Task: estimate the DFT (r2SCAN) result for the H_i-O_i defect pair in Cu [Fm-3m] (supercell, N$_{sites}$ = 108) (remark: not checked against measurements; only an order of magnitude, with no vibrational entropy).
Answer: log₁₀ K$_{eq}$ for the pairing reaction X + Y ⇌ XY at 100 °C (dilute limit, concentrations normalized per host atom) 1.9 and log₁₀ K$_{eq}$ for the pairing reaction X + Y ⇌ XY at 400 °C (dilute limit, concentrations normalized per host atom) 1.7

Q: What does RPBE on rescaled r2SCAN geometries give for the Cu-C pair (Cu on Ir's site and interstitial C) in Ir [Fm-3m] (108-site supercell) (remark: not checked against measurements; only an order of magnitude, with no vibrational entropy)?
A: The log₁₀ K$_{eq}$ for the pairing reaction X + Y ⇌ XY at 100 °C (dilute limit, concentrations normalized per host atom) is 5.4 and the log₁₀ K$_{eq}$ for the pairing reaction X + Y ⇌ XY at 400 °C (dilute limit, concentrations normalized per host atom) is 3.4.

Task: estimate the RPBE on rescaled r2SCAN geometries result for the substitutional-interstitial Ru-N pair (Ru on the Al site) in Al [Fm-3m] (supercell, N$_{sites}$ = 108) (remark: not checked against measurements; takes r2SCAN's k-mesh correction, which is too large for this functional; may not be converged with the k-mesh; only an order of magnitude, with no vibrational entropy).
Answer: log₁₀ K$_{eq}$ for the pairing reaction X + Y ⇌ XY at 100 °C (dilute limit, concentrations normalized per host atom) 2.3 and log₁₀ K$_{eq}$ for the pairing reaction X + Y ⇌ XY at 400 °C (dilute limit, concentrations normalized per host atom) 1.8